Computed values

According to r2SCAN+U and HSE06, monoclinic MnPdAsO6 (space group No. 15) has a highest polar longitudinal frequency of 726 cm-1.
According to r2SCAN+rVV10, CsCu2ICl2 (space group P21/m) has a mean on site force constant (Cs) of 30 N/m, a mean on site force constant (Cu) of 48 N/m, a mean on site force constant (I) of 70 N/m and a mean on site force constant (Cl) of 60 N/m.
According to r2SCAN meta-GGA, Nb 3d core-level photoemission in Cr3Si-type Nb3Al (reference: niobium, in space group 229) has a binding energy from the Fermi level of 202.46 eV, a binding energy shift of 0.16 eV, an initial state part of the shift of 0.22 eV and a screening part of the shift of -0.06 eV.
At the r2SCAN+rVV10 level, monoclinic Sn2SeS (space group No. 11) shows an isochoric specific heat at 298 K of 0.275 J/(g K).